First-principles data

r²SCAN predicts that ZnAl2Se4 (zinc aluminum selenide) (#82) has a formation enthalpy of -0.99 eV/atom.
r²SCAN predicts that a (010) slab of Mn2Fe3Al3 intermetallic (#71) has a surface energy σ of 1.93 J m-2.
r²SCAN gives the (001) surface of Ti2Cu (I4/mmm) a surface energy σ of 1.93 J m-2.
r²SCAN gives trirutile-type MgTa2O6 a modulus of rigidity of 104 GPa and a Young's modulus of 265 GPa.
GGA-PBEsol predicts that CrP4 (chromium phosphide) (#15) has a calculated density of 4.04 g cm⁻³, a formation energy ΔE_cp relative to the most competing phases of -39 meV per atom and an electronic density of states at the Fermi level N(E_F) of 0.13 per eV per atom.
r²SCAN gives Rh3Al4 (R-3m) an incompressibility of 173 GPa.
HSE06 predicts that BiCd2O2(AsO4) (#36) has a calculated E_g (direct) of 3.73 eV.
evGW0 gives In2AlAsSe3 (#8) a calculated E_gap of 1.82 eV.
r²SCAN gives HgZn3S4 (Pmn21) a formation enthalpy of -0.78 eV/atom.
HSE06 gives NaHgI3 (C2/c) a calculated E_gap of 2.52 eV.
the study of a defect (r²SCAN, along one configuration coordinate) gives the Al_Ta defect in Li8TaNb7O24 (lithium tantalum niobium oxide) (#146) a defect emission linewidth (FWHM) at room temperature of 0.89 eV and a HR factor of the defect of 15.9.
r²SCAN gives the (110) surface of Nd11Ir4In9 (Cmmm) a workfunction of 3.03 eV.
r²SCAN gives a (10-1) slab of BaBi2O4 (barium bismuth oxide) (#15) a surface energy σ of 0.20 J m-2.
r²SCAN gives the (010) surface of Ga15AlMo8O48 (Fmm2) a surface energy σ of 0.75 J m-2.
r²SCAN predicts that Li2Y2B2TeO10 (P21/c) has a net magnetization of 0.00 μ_B/atom.
a search for surface states (r²SCAN+rVV10) predicts that AgZn2InTe4 (I-42m) (remark: may differ on a face or cut of like energy) has a calculated extent of unoccupied surface states into the band gap of 0.00 eV, a calculated extent of occupied surface states into the band gap of 0.05 eV and a calculated portion of the bandgap spanned by surface states of 0.05 eV.